Computed values

| compound | space group | case | theory | remark | calculated energy band gap [eV] | experimental value |
|---|---|---|---|---|---|---|
| Cu5Hg2Al | I4/mmm, #139 | - | r2SCAN | - | 0.00 | - |
| In2Al3As3Sb2 | Imm2, #44 | (001) plane strained biaxially by +0.5% | PBE0 | - | 1.68 | - |
| Pd2AgCu2In | P-6m2, #187 | - | HSE12s | - | 0.00 | - |
| phosphorus(III) fluoride (PF3) | Ama2, #40 | under 8 GPa | M06-HF | - | 13.80 | - |
| CdSiP2 | I-42d | +1.5% biaxial strain in the (001) plane, other dimensions held | RS-DDH | - | 1.92 | CdSiP2 (chalcopyrite, I-42d): band gap 2.21 eV (300 K, pseudodirect, undoped) |
| ordered Sn0.8Ge0.2Te | I4/mmm, #139 | uniaxial [001] strain of -1.5% | HSE06 | - | 0.21 | - |
| TaSi7C8 | P3m1, #156 | - | HSE06 | - | 0.00 | - |
| MgCdHg4Se2Te4 | C2, #5 | - | evGW0@r²SCAN | - | 2.44 | - |
| strontium indium oxide (SrIn2O4) | R-3m, #166 | - | SCAN+rVV10 | - | 1.22 | SrIn2O4 (tunnel structure, Pnma): band gap 3.6 eV |
| Cd2Zn5Te7 | R3m, #160 | - | r2SCAN | - | 1.37 | - |
| AgMnInTe3 | Cm | spins up-up-down | HSE06 | - | 1.31 | - |
| MnGe4Se5 | I4, #79 | - | LDA | not the ground state; doubtful: the gap is so narrow that the bands may be crossed or inverted | 0.12 | - |
| wurtzite magnesium selenide | - | -2.25% strain along the [11-20] axis, no transverse cell relaxation | WC | - | 2.67 | unstrained MgSe (zinc blende, F-43m): band gap 4.05 eV (300 K) |
| NpSi2 | C2/c | +4.5% biaxial strain in the (001) plane | r2SCAN | - | 0.00 | - |
| Hg2SO4 | P2/c | -0.8% uniaxial strain along [010] | LDA | - | 1.79 | - |
| Hg3GeO4 | P1, #1 | - | r²SCANh | - | 2.70 | - |
| chalcopyrite cadmium tin diphosphide | I-42d, #122 | (001) plane strained biaxially by +3% | GLLB-SC | - | 0.77 | unstrained CdSnP2 (chalcopyrite, I-42d): band gap 1.16 eV |
| In2GeS5 | P1 | - | HSE06 | - | 2.75 | - |
| HfZrMo4O16 | C2/m, #12 | - | DD-r²SCANH | - | 5.18 | - |
| PdWS2Se2 | C2/m | - | r²SCAN+rVV10 | - | 0.00 | - |
| ordered PbS0.25Se0.75 | C2/m, #12 | - | LDA | - | 0.27 | - |
| AuAlO2 | Pna21, #33 | using the AgAlO2 cell parameters | TM | - | 1.03 | - |
| PdNb2S6 | - | ultrathin sheet | rev-vdW-DF2 | - | 0.00 | - |
| IrCo6Ag5 | Cmmm, #65 | - | HSE06 | - | 0.00 | - |
| C14H24Sn2 | C2/m | - | GW (G0W0 from r²SCAN) | - | 7.45 | - |
| wurtzite magnesium monosulfide | P63mc, #186 | initial structure: wurtzite | HSE06 | - | 4.54 | - |
| Cs4RbLiO2Se | P4/mmm, #123 | - | HSE06 | - | 1.89 | - |
| C3H5NO2 | P-1, #2 | - | HSE06+D3(BJ) | - | 7.01 | - |
| tungsten monocarbide (WC) | F-43m, #216 | - | PBEsol | - | 0.00 | WC (P-6m2): band gap 0 eV (a metal, no gap) |
| ordered Ti0.75Hf0.25C | Cmmm, #65 | - | HSE06 | - | 0.00 | - |
| SiCoGe | Pnma, #62 | uniaxial [010] strain of -2% | r2SCAN | - | 0.00 | - |
| Pb5HgSe6 | C2/m | - | SCAN0 | - | 1.38 | - |